First-principles data

When the (112) facet of orthorhombic BaSi2O5 (Cmce) is calculated with r²SCAN, the E_surf is 0.46 J/m².